* Zr3AsTe3 [No. 176]: r²SCAN+rVV10 net moment 0.00 μB/atom
* CaNiBi [F-43m]: r2SCAN net moment 0.00 μB/atom
* TiW2NiB3 (titanium tungsten nickel boride) [No. 12]: r²SCAN+rVV10 net moment 0.00 μB/atom
* YNiSb2 [P4/nmm]: r2SCAN net moment 0.00 μB/atom